Calculations on Co₄Ni (space group I4/m) with optB88-vdW+SOC yield a density of states within about 0.4 eV of the Fermi level of 1.178 states/eV per atom, a largest spin moment on one atom of 1.602 μB and a largest orbital moment on one atom, in size of 0.074 μB. Calculations on P_N in Mo₃N₂ (space group R-3m) (substitution level 1/14) with HSE06 yield a density of states within about 0.4 eV of the Fermi level of 0.389 states/eV per atom. With optB88-vdW, we obtain for Srᵢ[0] in SrRhCoO₆ (space group P312) (supercell of 27 atoms) a density of states within about 0.4 eV of the Fermi level of 0.701 states/eV per atom, a spin polarisation near the Fermi level of -13.08 %, a net spin moment of the cell of 2.554 μB and a largest spin moment on one atom of 0.580 μB. Calculations on Fe₃Co₃Pd (space group I4mm) with r2SCAN yield a density of states within about 0.4 eV of the Fermi level of 0.543 states/eV per atom, a spin polarisation near the Fermi level of -54.30 % and a largest spin moment on one atom of 3.058 μB. Calculations on Cr_V in cubic V₃Si (x_Cr = 4.17%) with r2SCAN (remark: doubtful: the cells may differ in a second way, such as a distortion that only some of them made, so their differences needn't come from the stated change) yield a density of states within about 0.4 eV of the Fermi level of 1.139 states/eV per atom. Calculations on Sc₅Sb₄Se (space group I4/m) with PBEsol yield a density of states within about 0.4 eV of the Fermi level of 0.334 states/eV per atom. With r2SCAN, we obtain for Al_Pt in CoPtNi₂ (space group P4mm) (substitution level 1/8) a density of states within about 0.4 eV of the Fermi level of 1.002 states/eV per atom, a spin polarisation near the Fermi level of -67.78 %, a net spin moment of the cell of 28.76 μB and a largest spin moment on one atom of 2.041 μB. With LDA, we obtain for Al_Ge (site 1 of 2) in Ge₂BiGaTe₅ (space group R3m) (x_Al = 25%) a density of states within about 0.4 eV of the Fermi level of 0.343 states/eV per atom. Calculations on Co_Cu in stannite-type Cu₂MnGeSe₄ (substitution level 1/8) with r2SCAN yield a density of states within about 0.4 eV of the Fermi level of 0.214 states/eV per atom, a spin polarisation near the Fermi level of -50.32 %, a net spin moment of the cell of 21.96 μB and a largest spin moment on one atom of 4.246 μB. Calculations on V_Ru[0] in RuCl₂Br (space group Cc) (supercell of 32 atoms) with MVS yield a density of states within about 0.4 eV of the Fermi level of 0.771 states/eV per atom. With MS0, we obtain for Fe substituting for Co (site 1 of 2) in MoCo3 (space group I4/mmm) (16.7% Fe) a density of states within about 0.4 eV of the Fermi level of 0.722 states/eV per atom, a spin polarisation near the Fermi level of -17.58 %, a net spin moment of the cell of 6.215 μB and a largest spin moment on one atom of 2.444 μB. Calculations on V_Sn[0] in Ag₂AuSn (space group P4/mmm) (supercell of 32 atoms) with rev-vdW-DF2 yield a density of states within about 0.4 eV of the Fermi level of 0.317 states/eV per atom. Calculations on Ag_Ru in Mo₂RuAl₅ (space group P4/mmm) (substitution level 1/4) with v2-sregTM yield a density of states within about 0.4 eV of the Fermi level of 0.591 states/eV per atom. Calculations on Co substituting for Ag in phi-AgIn2 (space group I4/mcm) (1 in 8) with HISS (remark: doubtful: the k-mesh, or the interpolation on it, may be too coarse) yield a density of states within about 0.4 eV of the Fermi level of 0.324 states/eV per atom. With r2SCAN, we obtain for Au substituting for Pt in PtCoO2 (space group R-3m) (1 in 7) (remark: doubtful: the average over energy may be far from the value at the Fermi level itself, and can even change the other way) a density of states within about 0.4 eV of the Fermi level of 0.195 states/eV per atom. Calculations on Pb substituting for In in Mg3In (space group P63/mmc) (1 in 12) with r2SCAN yield a density of states within about 0.4 eV of the Fermi level of 0.407 states/eV per atom. Calculations on Ga_Zn (site 2 of 2) in TaPt₄Zn₃ (space group P4/mmm) (x_Ga = 8.33%) with PBEsol yield a density of states within about 0.4 eV of the Fermi level of 0.333 states/eV per atom. With r2SCAN, we obtain for a neutral Ag vacancy (site 1 of 2) in Au12Ag3Zn (space group P4/mmm) (32-atom cell) a density of states within about 0.4 eV of the Fermi level of 0.275 states/eV per atom. Calculations on a neutral Zn vacancy (site 3 of 3) in Mn2Zn5Ga (space group Pbam) (32-atom cell) with r2SCAN yield a density of states within about 0.4 eV of the Fermi level of 0.408 states/eV per atom, a spin polarisation near the Fermi level of -36.89 %, a net spin moment of the cell of 25.93 μB and a largest spin moment on one atom of 3.659 μB. With HSE06, we obtain for MgPd₂Au₅ (space group Pbam) a density of states within about 0.4 eV of the Fermi level of 0.216 states/eV per atom. Calculations on 2H-NbS₂ (space group P6₃/mmc) with LDA yield a density of states within about 0.4 eV of the Fermi level of 0.721 states/eV per atom. With PBEsol, we obtain for FeAl₂B₂ (space group P4/mbm) a density of states within about 0.4 eV of the Fermi level of 0.382 states/eV per atom, a largest spin moment on one atom of 0.001 μB and a spin polarisation near the Fermi level of 0.26 %. With r2SCAN, we obtain for ZnW₈N₉ (space group Cc) (pair in the middle configuration) (remark: doubtful: the average over energy may be far from the value at the Fermi level itself, and can even change the other way) a density of states within about 0.4 eV of the Fermi level of 0.385 states/eV per atom. Calculations on Ge₇Si₅C₂ (space group R3m) with LDA yield a density of states within about 0.4 eV of the Fermi level of 0.110 states/eV per atom.